Computed values

Compound  Symmetry  System  Functional  Remark  Result
alpha-quartz SiO2  P3221  interstitial Cu, charge 0, spin 1/2, about C2 symmetry, nucleus: O with 2 Si at 1.61 to 1.62 Å, 3.35 Å from the atom with the most spin, mean of 2 alike  DD-PBE0 on HSE06 geometries  this charge is never the stable one  isotropic ¹⁷O hyperfine coupling a -6.08 MHz; axial ¹⁷O hyperfine coupling b (A∥ = a + 2b) -0.73 MHz; quadrupole coupling eQVzz/h of ¹⁷O -5.57 MHz; net spin on the atom (in its Voronoi cell) 0.010 electrons
baddeleyite-type hafnia  -  W interstitial (W_i), charge +3, spin 1/2, about C1 symmetry, nucleus: O with 1 W at 2.05 Å and 3 Hf at 2.17 to 2.19 Å, 2.05 Å from the atom with the most spin  DD-PBE0 on HSE06 geometries  -  isotropic ¹⁷O hyperfine coupling a -1.40 MHz; axial ¹⁷O hyperfine coupling b (A∥ = a + 2b) -7.68 MHz; net spin on the atom (in its Voronoi cell) 0.058 electrons
α-aluminum oxide  R-3c  C interstitial (C_i), charge +3, spin 1/2, about C1 symmetry, nucleus: O with 4 Al at 1.85 to 2.01 Å, 2.49 Å from the atom with the most spin  r2SCAN on HSE06 geometries  a lower, rearranged state exists; in a test radical the isotropic part was over 25% off the all-electron value  isotropic ¹⁷O hyperfine coupling a -16.6 MHz; axial ¹⁷O hyperfine coupling b (A∥ = a + 2b) -6.20 MHz
HfZrO4  Pc  Ti on Hf's site, polar orthorhombic phase, Hf and Zr in alternate (001) planes, charge -2, spin 1, about C1 symmetry, nucleus: O with 2 Zr at 2.11 to 2.18 Å, 1 Hf at 2.18 Å and 1 Ti at 2.19 Å, 2.19 Å from the atom with the most spin  DD-PBE0 on HSE06 geometries  -  isotropic ¹⁷O hyperfine coupling a 2.07 MHz; axial ¹⁷O hyperfine coupling b (A∥ = a + 2b) 0.53 MHz; quadrupole coupling eQVzz/h of ¹⁷O -1.17 MHz; net spin on the atom (in its Voronoi cell) 0.030 electrons
IGZO  P2/m  P dopant on an O site (P_O), Ga and Zn ordered in rows, charge +2, spin 1/2, on the O site with 2 Ga and 2 Zn at a mean 2.03 Å, about C1 symmetry, nucleus: O with 2 Ga at 1.94 to 1.96 Å and 2 Zn at 1.99 to 2.07 Å, 3.26 Å from the atom with the most spin  HSE06  this charge is never the stable one  isotropic ¹⁷O hyperfine coupling a -22.6 MHz; axial ¹⁷O hyperfine coupling b (A∥ = a + 2b) -7.98 MHz; quadrupole coupling eQVzz/h of ¹⁷O 3.12 MHz; field-gradient asymmetry η 0.87; net spin on the atom (in its Voronoi cell) 0.048 electrons; net s spin on the atom (in its PAW sphere) 0.003 electrons